First-principles data

Crystal	Symmetry	Case	Method	Remark	Distance between the Si-N neighbours that the load stretches most (at 14.5% compressive strain) [Å]	Distance between the Si-N neighbours that the load stretches most (at 14.8% compressive strain) [Å]	Distance between the Si-N neighbours that the load stretches most (at 15% compressive strain) [Å]	Distance between the Si-N neighbours that the load stretches most (at 15.2% compressive strain) [Å]	Distance between the Si-N neighbours that the load stretches most (at 15.5% compressive strain) [Å]	Distance between the Si-N neighbours that the load stretches most (at 15.8% compressive strain) [Å]
Si3N4	P6_3/m	β-Si3N4-type structure, in compression along [2-1-10], other stresses relaxed	r²SCAN	the structure may change to another form before the highest stress	1.762	1.761	1.762	1.762	1.763	1.763